Simulation summary

ScAl7N8 in Cm, interstitial Ta, an ordered alloy | r2SCAN | distance from the Ta atom to its nearest neighbour, N (charge -1) 2.09 Å